Calculated properties

gas-phase reaction CdMe2 + HF → CdMeF + CH4; PBE0-D3(BJ) (remark: not checked against measurements; the barrier from the reactants' complex may be much higher); ΔH‡ (298 K), one step, relative to separated reactants: 30.5 kJ mol⁻¹; ΔS^‡ of the elementary step at 298 K and 1 bar, vs. separated reactants: -112 J/(mol K)
zincblende Ge0.5Si0.5, P_i, ordered cell, defect charge +1, defect density 1e20 cm⁻³, scattering by free carriers not included; PBEsol (partly with r2SCAN force constants) + T-matrix and Boltzmann transport (remark: the same calculation in r2SCAN missed its lab check on dopants that give free carriers; from a small supercell, whose images affect the defect strongly; the real, disordered material conducts heat much less well; the force constants are rough); suppression of the phonon thermal conductivity at 300 K: 55 %; thermal resistivity increment ΔW (300 K): 11 m K/kW